Computed values

## bare, unpassivated (110) RuAl, surface Ru atom (bonded to 6 Al and 4 Ru, and to 2 F of the adsorbate; 0.1 Å above the adsorbate-free surface's top heavy atom) beside reacted CF3 (split into CF (on Ru) and 2 × F (on Al and Ru)), θ = 1.00 nm⁻²
r2SCAN on r2SCAN+rVV10 geometries results
remark: other products may be lower
ground-state QTAIM charge of Ru: -1.21 e
Bader charge on Ru in the core-hole state, including the charge of the hole: -1.11 e

## Ru(0001), with a quarter layer of O in hcp hollows (2×2), surface Ru atom (bonded to 9 Ru, and to O and C of the adsorbate; 1.2 Å below the adsorbate-free surface's top heavy atom; one of 2 alike) beside intact adsorbed CoCp(CO)2, coverage 0.99 per nm²
r2SCAN on r2SCAN+rVV10 geometries results
ground-state QTAIM charge of Ru: 0.19 e
Bader charge on Ru in the core-hole state, including the charge of the hole: -0.12 e

## gaseous bis(ethylcyclopentadienyl)ruthenium (Ru(EtCp)2), Ru atom (bonded to 10 C), free gas-phase molecule
r2SCAN on r2SCAN+rVV10 geometries results
ground-state QTAIM charge of Ru: 0.59 e
Bader charge on Ru in the core-hole state, including the charge of the hole: 0.37 e

## Si0.5Ge0.5(100)-(2×1), with one H on each dimer atom, Ru atom (in C12H15Ru; bonded to H and 7 C, and to Si of the surface) of reacted (benzene)(1,3-cyclohexadiene)ruthenium (turned into C12H15Ru (with H from the slab, on Si)), coverage 0.82 per nm²
r2SCAN on r2SCAN+rVV10 geometries results
remark: one random arrangement of the alloy; other products may be lower
ground-state QTAIM charge of Ru: 0.22 e
Bader charge on Ru in the core-hole state, including the charge of the hole: -0.05 e
extra electrons in the adsorbate's Bader volumes with the core hole relative to the ground state (overestimate of charge transfer): 0.41